Simulation summary

Task: estimate the r²SCAN result for Sc2Mg3Al3 in P-6m2.
Answer: average volume per atom 19.5 Å3/atom

Task: estimate the r²SCAN result for Zr2Ni9Ga in P4/mmm.
Answer: average volume per atom 12.2 Å3/atom

Task: estimate the r²SCAN result for Y2Ir4AlSn3 in P-4m2.
Answer: average volume per atom 20.2 Å3/atom

Q: What does r²SCAN give for HfOsIrGa in F-43m?
A: The average volume per atom is 15.4 Å3/atom.

Task: estimate the r²SCAN result for Ag2AuAl in C2/m.
Answer: average volume per atom 16.6 Å3/atom

Q: What does r²SCAN give for Y2CoPdGe4 in Amm2?
A: The average volume per atom is 18.5 Å3/atom.

Task: estimate the r²SCAN result for PuReB4 in Pbam.
Answer: average volume per atom 10.4 Å3/atom

Q: What does r²SCAN give for La12Ni6Al in Im-3?
A: The average volume per atom is 27.8 Å3/atom.

Q: What does r²SCAN give for MnCuAu4 in P4/mmm?
A: The average volume per atom is 16.2 Å3/atom.

Task: estimate the r²SCAN result for ThRuHg in Cmcm.
Answer: average volume per atom 22.6 Å3/atom

Q: What does r²SCAN give for Y2Fe3Si5 in Ibam?
A: The average volume per atom is 15.0 Å3/atom.

Task: estimate the r²SCAN result for Ca2PbUO6 in R3.
Answer: average volume per atom 15.7 Å3/atom